Simulation summary

Q: What does PET-OMat-S (machine-learned potential) give for CrMo4Zr3N8 [P3m1, No. 156]?
A: The isotropic shear modulus μ (Hill approximation) is 142.4 GPa, the aggregate Young's modulus Y (VRH) is 362.0 GPa, the elastic stiffness coefficient c11 is 383.4 GPa, the elastic stiffness coefficient c12 is 135.5 GPa, the elastic stiffness coefficient c13 is 215.4 GPa and the elastic stiffness coefficient c33 is 550.6 GPa.